compound	space group	system	method	result
carbon diselenide (CSe₂)	No. 33	-	evGW0@r2SCAN	calculated lowest direct bandgap 4.530 eV
ordered In₀.₅Al₀.₅As	No. 156	-1% biaxial strain in the (11-20) plane	DFT-HSE06	calculated lowest direct bandgap 1.447 eV; E_strained − E_unstrained 2.188 meV/atom; mean in-plane normal stress in the tension-positive convention -1.353 GPa
LaAlTiO₅	No. 15	-	mBJ	calculated lowest direct bandgap 4.147 eV
magnesium zirconium trioxide (MgZrO₃)	No. 99	-	PBE0	calculated lowest direct bandgap 4.922 eV
Lu₂CCl₂	No. 166	-2% uniaxial strain along [1-100]	LDA (VWN)	calculated lowest direct bandgap 0.807 eV
Sr₂ZrSnO₆	No. 25	-	GW (G₀W₀@PBEsol)	calculated lowest direct bandgap 5.536 eV
Sr₂Ga₂Se₅	No. 46	on the lattice of Sr2In2Se5	DFT-HSE06	calculated lowest direct bandgap 0.598 eV
ordered Mg₀.₅Cd₀.₅S	No. 156	-	DFT-HSE06	calculated lowest direct bandgap 3.035 eV; orientationally averaged effective hole mass (harmonic average) 0.578 mₑ
SrCa₂In₄O₉	No. 155	-	GW (G₀W₀@PBE)	calculated lowest direct bandgap 2.862 eV
Pb₂ZnS₂Se	No. 36	-1.5% biaxial strain in the (001) plane, other dimensions held	DFT-HSE06	calculated lowest direct bandgap 2.155 eV
magnesium monosulfide (MgS)	No. 216	-	DFT-r2SCAN	calculated lowest direct bandgap 4.141 eV
C₄O₂Se₄	No. 14	-	HSE06+D3	calculated lowest direct bandgap 3.523 eV